Computed values

* EtSH adsorbed on hydroxylated bixbyite In2O3(111), with 3.4 bridging OH per nm², molecular adsorbate, areal density 0.56 nm⁻²: r2SCAN+rVV10 (remark: at best metastable, as a reacted form is lower in r2SCAN+rVV10) shortest bond from adsorbate S to surface In 2.80 Å